Compound; Symmetry; System; Method; Remark; Energy of substitution [eV]
HgPSb; P3m1; point defect S_Sb, site fraction 1/9; DFT-LDA; doubtful: it includes the strain energy of another functional's geometry; 0.29
francium copper arsenide Fr3Cu3As2; R-3m; point defect Te_As, site fraction 1/8; PET-MAD-S 1.6 (machine-learned potential); -; -0.25
Pt-Cu compound Pt7Cu; Fm-3m; point defect Bi_Cu, site fraction 1/4; MS1; doubtful: it includes the strain energy of another functional's geometry; 0.83
magnesium aluminum selenide MgAl2Se4; -; point defect In_Al in a sheet, site fraction 1/8; GGA-PBEsol; -; 0.79
Mg-Ag-Al compound Mg3Ag4Al; R-3m; point defect Zn_Al, site fraction 1/4; MACE-MPA-0 (machine-learned potential); -; 0.09
hafnium telluride HfTe; P4/nmm; point defect Bi_Hf, site fraction 1/16; PET-OMat-S (machine-learned potential); doubtful: it includes the strain energy of another functional's geometry; 2.09
Sc-Ti-Co compound ScTiCo2; P4/mmm; point defect Y_Sc, site fraction 1/8; PET-OMat-S (machine-learned potential); -; 0.79
AsIn6PSb4; P1; point defect Te_Sb (site 3 of 4), site fraction 1/8; N12; doubtful; -0.07
magnesium silver indium selenide Mg2AgInSe4; Cm; point defect Pb_Ag, site fraction 1/4; r2SCAN+rVV10+SOC; doubtful: it includes the strain energy of another functional's geometry; 0.96
infinite-layer CaCuO2; -; point defect In_Ca, site fraction 1/8; r2SCAN meta-GGA; -; 3.54
PtNi3CuAl3; P4mm; Pd substituting for Pt, 1 in 4; OFR2; doubtful: it includes the strain energy of another functional's geometry; 0.12
GeSi7; R3m; Al substituting for Si (site 12 of 14), 1 in 42; DFT-LDA; doubtful: it includes the strain energy of another functional's geometry; 0.78